Calculated properties

orthorhombic NiPdGe in Pmn21, no. 31, (100) slab, 3.9-Å-thick slab by PET-OMat-S (machine-learned potential) → surface energy 1.3 J/m2
trigonal InAuTe2 in P3m1, no. 156, (11-20) slab, 4.5-Å-thick slab by PBEsol → surface energy 0.2 J/m2
rhombohedral SnGeSSe in R3m, no. 160, (11-20) slab, 8.0-Å-thick slab by r²SCAN → surface energy 0.2 J/m2
tetragonal TiZrN2 in P4/mmm, no. 123, (110) slab, 8.9-Å-thick slab by PBEsol (remark: doubtful: it includes the strain energy of another functional's geometry) → surface energy 1.5 J/m2
rock-salt TiN in Fm-3m, (001) surface, 4.2 Å film by PET-OMAD-S (machine-learned potential) → surface energy 1.4 J/m2
InGaAlAs3 in Imm2, (010) surface, 4.2 Å film by r2SCAN+D3(BJ) → surface energy 0.7 J/m2
trigonal LiSbTe2 in P-3m1, no. 164, (10-10) slab, 11.1-Å-thick slab by r²SCAN (remark: doubtful: it includes the strain energy of another functional's geometry) → surface energy 0.3 J/m2
chalcopyrite InCuS2 in I-42d, no. 122, (110) slab, 5.9-Å-thick slab by CHGNet 0.3.0 (machine-learned potential) → surface energy 0.2 J/m2
trigonal GaIn2As2Sb in P3m1, no. 156, (11-20) slab, 4.3-Å-thick slab by PBEsol → surface energy 0.4 J/m2
rhombohedral CoRh in R-3m, no. 166, (11-20) slab, 7.9-Å-thick slab by PET-OMat-S (machine-learned potential) → surface energy 2.3 J/m2
trigonal HgCdSSe in P3m1, no. 156, (11-20) slab, 6.3-Å-thick slab by PBE (remark: doubtful: it includes the strain energy of another functional's geometry) → surface energy 0.2 J/m2
orthorhombic Mo2W3 in Fmmm, no. 69, (010) slab, 9.0-Å-thick slab by SevenNet-l3i5 (machine-learned potential) → surface energy 3.0 J/m2
hexagonal MoC in P63/mmc, no. 194, (10-10) slab, 12.6-Å-thick slab by SevenNet-0 (machine-learned potential) → surface energy 2.1 J/m2
wurtzite InSb, (11-20) slab, 9.4-Å-thick slab by PET-OMat-S (machine-learned potential) → surface energy 0.3 J/m2
NiAl2 in Immm, (001) surface, 4.0 Å film by PBE → surface energy 1.5 J/m2
pyrite CuS2, (001) slab, 5.7-Å-thick slab by PBEsol → surface energy 0.3 J/m2
rhombohedral AlGaO3 in R3c, no. 161, (11-20) slab, 7.4-Å-thick slab by PBE → surface energy 1.5 J/m2
monoclinic MgCaC4 in Cm, no. 8, (010) slab, 5.5-Å-thick slab by PBE → surface energy 0.5 J/m2
monoclinic ZnCd3O4 in C2/m, no. 12, (010) slab, 4.9-Å-thick slab by MACE-MPA-0+D3(BJ) (machine-learned potential) → surface energy 1.4 J/m2
monoclinic NbP2 in C2/m, no. 12, (100) slab, 15.4-Å-thick slab by PBEsol → surface energy 2.4 J/m2
NaCl-type SnSe, (110) slab, 8.4-Å-thick slab by PBEsol → surface energy 0.3 J/m2
trigonal PbSb2O6 in P-31m, no. 162, (11-20) slab, 10.8-Å-thick slab by CHGNet 0.3.0 (machine-learned potential) → surface energy 0.7 J/m2
C40 NbSi2 in P6422, no. 181, (0001) slab, 6.6-Å-thick slab by PBE → surface energy 2.3 J/m2
moganite (SiO2) in C2/c, (001) surface, 10.3 Å film by SevenNet-0 (machine-learned potential) → surface energy 2.0 J/m2; vs observed: SiO2 (phase not stated): mean surface energy = 0.2577 J/m² (powder, filler surface in air, sum of dispersion and polar components, gravimetric wetting measurement)
ε-Sn2Au, (001) slab, 17.7-Å-thick slab by PBEsol → surface energy 0.6 J/m2
Al2AsBi in R3m, (11-20) surface, 4.3 Å film by PBE → surface energy 0.4 J/m2
orthorhombic HInO2 in Pmn21, no. 31, (100) slab, 10.0-Å-thick slab by PBE → surface energy 1.1 J/m2
Pb3S2Se in C2/m, (100) surface, 19.3 Å film by PBEsol (remark: doubtful: it includes the strain energy of another functional's geometry) → surface energy 0.5 J/m2
millerite (NiS), (11-20) slab, 18.8-Å-thick slab by PBEsol → surface energy 0.8 J/m2
orthorhombic PdPtW in Imm2, no. 44, (100) slab, 6.9-Å-thick slab by r²SCAN (remark: doubtful: it includes the strain energy of another functional's geometry) → surface energy 2.6 J/m2
monoclinic TiNb2HfC4 in C2/m, no. 12, (010) slab, 7.9-Å-thick slab by SevenNet-l3i5 (machine-learned potential) → surface energy 2.9 J/m2
Ga2AlSbAs2 in P3m1, (11-20) surface, 6.2 Å film by PET-MAD-S 1.6 (machine-learned potential) → surface energy 0.7 J/m2